Simulation summary

amorphous SiO₂ film surface with an areal OH density of 4.1/nm², reaction MoOF4 → MoOF3* + F* at a full inhibitor layer of acetic acid (bound by AcOH + OH* → C2H3O2* + H2O; 3.4 per nm²), less one molecule per cell,, surface cell area 1.45 nm², p = 10 Pa by transition-state theory on HSE06-D3(BJ)//r2SCAN+rVV10 (remark: not checked against measurements; one patch of a glass that a learned potential made; the product can fall back, so it assumes a further step that takes 1 s; the slab has a lower form; with estimated vibrations) => log10 of the site-normalized net reaction rate in s⁻¹ at 250 °C, with competing channels neglected -15.3, log10 of the site-normalized net reaction rate in s⁻¹ at 400 °C, with competing channels neglected -15.0, log10 of the site-normalized net reaction rate in s⁻¹ at 550 °C, with competing channels neglected -14.8
amorphous In-Ga-Zn oxide (In:Ga:Zn = 1:1:2), O atom (bonded to 1 In and 2 Zn; 3.42 Å from the defect) at interstitial H (charge +1; as a hydroxyl; nearest metals Zn at 2.5 Å, Zn at 2.6 Å, In at 2.7 Å, In at 2.8 Å and Ga at 2.9 Å) by r2SCAN meta-GGA (remark: not checked against measurements; a learned potential made the glass; includes a lasting rearrangement of the glass; without the cell's charged background, about 0.2 eV higher per unit of positive charge; with the core hole its sign may differ) => O 1s binding energy shift without final-state effects, relative to the O average in the defect-free film -0.28 eV, initial-state O 1s core-level shift (CLS) from the same atom's binding energy in the pristine structure -0.08 eV
gaseous InMe3(PMe3), name: trimethyl(trimethylphosphine)indium by ωB97X-D3(BJ) => indium–carbon distance (centre to ligand) 2.175 angstrom, d(In–P) 2.648 angstrom, bond angle ∠(C–In–C) 118 deg, carbon–indium–phosphorus angle 98 deg
L12 Pd₃Sn (Pm-3m) by RPBE => lattice parameter a 4.074 angstrom [measured: a = 3.97 Å (cubic (fcc))]
InGaZnO₄ (amorphous), O atom (neighbours Ga at 1.85 Å (which has 4 O), Zn at 2.01 Å (4 O), Ga at 2.09 Å (5 O), Zn at 2.21 Å (5 O); 3.75 Å from the defect) at an O vacancy (charge 0; the missing O was bonded to 2 In and 1 Zn; nearest metals In at 1.8 Å, In at 1.8 Å, Zn at 2.9 Å, Zn at 3.4 Å and Ga at 3.6 Å) by HSE06 ΔSCF on r2SCAN geometries (remark: not checked against measurements; a learned potential made the glass) => ΔBE(O 1s) relative to the O mean in the defect-free film 0.09 eV
the gas-phase dissociation GaMe2(iPr) → GaMe2 + iPr by CCSD(T)//ωB97X-D3(BJ) (remark: not checked against measurements) => bond dissociation energy D_0 2.92 eV
gas-phase reaction Ta(NMe2)5 → TaH(NMe2)4 + MeN=CH2 by PBE0-D3(BJ) (remark: not checked against measurements) => ΔH_298K for the reaction 163.4 kJ/mol, reaction entropy ΔS_r (298 K, 1 bar) 196 J/(mol K)
cristobalite-like germanium(IV) selenide (I-42d), Ti_Ge center by DD-RSH-CAM (remark: a further charge may be stable; this method missed its lab check) => q_max (stable charge states) 0.00 e